Calculated properties

Task: estimate the GFN1-xTB (tight binding) result for Ge7C (space group P3m1) (+1.6% (0001) biaxial strain).
Answer: D(E) averaged from about 0.2 eV below to about 0.2 eV above EF 0.177 states/eV per atom, energy relative to the unstrained structure 5.946 meV per atom and mean biaxial stress (tension positive) 2.604 GPa

Task: estimate the SCAN result for SiPb (space group I-4m2).
Answer: D(E) averaged from about 0.2 eV below to about 0.2 eV above EF 0.434 states/eV per atom and mean magnitude of the group velocity on the Fermi surface 12.36 10⁵ m/s

Q: What does PBE give for ScBr2 (space group Fm-3m)?
A: The D(E) averaged from about 0.2 eV below to about 0.2 eV above EF is 2.038 states/eV per atom and the mean magnitude of the group velocity on the Fermi surface is 1.145 10⁵ m/s.

Task: estimate the WC result for cubic perovskite SrNbO3 (space group Pm-3m) (-0.5% biaxial strain in the (001) plane) (remark: doubtful).
Answer: D(E) averaged from about 0.2 eV below to about 0.2 eV above EF 0.235 states/eV per atom

Task: estimate the LDA result for BiVSe4 (space group Cm) (0.5 GPa).
Answer: D(E) averaged from about 0.2 eV below to about 0.2 eV above EF 0.567 states/eV per atom and largest atomic spin magnetic moment 0.000 Bohr magnetons

Q: What does PBE+SOC give for CsCl-type RhIn?
A: The D(E) averaged from about 0.2 eV below to about 0.2 eV above EF is 0.573 states/eV per atom and the mean magnitude of the group velocity on the Fermi surface is 3.763 10⁵ m/s.

Task: estimate the PBEsol result for Be2CuH6 (space group C222).
Answer: D(E) averaged from about 0.2 eV below to about 0.2 eV above EF 0.129 states/eV per atom

Task: estimate the LDA result for TaWCSi (space group R3m) (at the lattice parameters of TaNbCSi).
Answer: D(E) averaged from about 0.2 eV below to about 0.2 eV above EF 0.715 states/eV per atom and mean magnitude of the group velocity on the Fermi surface 4.192 10⁵ m/s